At the ωB97M-V//ωB97X-D3(BJ) level, the breakup of the free negative ion OsO4⁻ into OsO3 and O⁻ fragments (remark: not checked against measurements; unsure, as CCSD(T) disagrees) shows a D(0 K) of 5.06 eV.
At the ωB97M-V//ωB97X-D3(BJ) level, the breakup of the free negative ion Nb(O)H⁻ into NbH and O⁻ fragments (remark: not checked against measurements; unsure, as CCSD(T) disagrees; a ground state's spin is unsure) shows a D(0 K) of 7.09 eV.
At the ωB97M-V//ωB97X-D3(BJ) level, the gas-phase dissociation Mo(NtBu)Me⁺ → Mo(NtBu) + CH3⁺ (remark: not checked against measurements; a ground state's spin is unsure) shows a D(0 K) of 6.21 eV.
At the ωB97M-V//ωB97X-D3(BJ) level, the gas-phase dissociation Ag(allyl)⁻ → Ag⁻ + allyl (remark: not checked against measurements) shows a D(0 K) of 0.90 eV.
According to ωB97M-V//ωB97X-D3(BJ), the gas-phase dissociation Ni(EtCp)⁺ → Ni + EtCp⁺ (remark: not checked against measurements; unsure, as CCSD(T) disagrees; a ground state's spin is unsure) has a D(0 K) of 4.06 eV.
At the ωB97M-V//ωB97X-D3(BJ) level, bond cleavage in gaseous SiClBrI⁻ yielding SiBrI⁻ and a neutral Cl atom (remark: not checked against measurements) shows a D(0 K) of 4.50 eV.
According to ωB97M-V//ωB97X-D3(BJ), the gas-phase dissociation SiH2Et2⁺ → SiH2Et + C2H5⁺ (remark: not checked against measurements) has a D(0 K) of 2.41 eV.
According to ωB97M-V//ωB97X-D3(BJ), the breakup of the free negative ion SeHCl⁻ into SeH and Cl⁻ fragments (remark: not checked against measurements) has a D(0 K) of 0.60 eV.
At the ωB97M-V//ωB97X-D3(BJ) level, the breakup of the free negative ion AuCl(CO)⁻ into Au(CO) and Cl⁻ fragments (remark: not checked against measurements) shows a D(0 K) of 1.89 eV.
According to ωB97M-V//ωB97X-D3(BJ), the gas-phase dissociation HfCpBr⁺ → HfCp⁺ + Br (remark: not checked against measurements; a ground state's spin is unsure; spin-contaminated) has a D(0 K) of 4.19 eV.
According to ωB97M-V//ωB97X-D3(BJ), bond cleavage in gaseous ReO(NH2)⁻ yielding Re(NH2)⁻ and a neutral O atom (remark: not checked against measurements; a ground state's spin is unsure; a structure keeps a stray imaginary mode) has a D(0 K) of 7.34 eV.
According to ωB97M-V//ωB97X-D3(BJ), the gas-phase dissociation SiCl3(NHtBu)⁻ → SiCl2(NHtBu)⁻ + Cl (remark: not checked against measurements) has a D(0 K) of 2.69 eV.
At the ωB97M-V//ωB97X-D3(BJ) level, the gas-phase dissociation PbI3⁺ (rearranged) → PbI2⁺ (rearranged) + I (remark: not checked against measurements) shows a D(0 K) of 1.38 eV.
At the ωB97M-V//ωB97X-D3(BJ) level, bond cleavage in isolated MoCl5(NCO)⁻ giving MoCl5⁻ + NCO (remark: not checked against measurements; far from the other functionals) shows a D(0 K) of 1.96 eV.
According to ωB97M-V//ωB97X-D3(BJ), the fragmentation pathway [NCO]⁺ → CO + [N]⁺ (gas phase) (parent molecule: the neutral radical of the isocyanato ligand) (remark: not checked against measurements) has a D(0 K) of 5.36 eV.
According to ωB97M-V//ωB97X-D3(BJ), the gas-phase dissociation ZnCp⁺ → Zn⁺ + Cp (remark: not checked against measurements) has a D(0 K) of 2.61 eV.